Within DFT-r2SCAN, HHgOF (Pnma) is found to have a calculated Eg of 0.80 eV. tetragonal TaGa2 (P4/mmm) was studied in DFT-HSE06, where its calculated Eg equals 0.00 eV. BeLi2Cl4 (I-42m) was studied in DFT-PBEsol, where its electron effective mass m* equals 0.49 m₀. monoclinic Y2ScAg3O6 (C2/m) was studied in vdW-DF2, where its electron effective mass m* equals 0.60 m₀.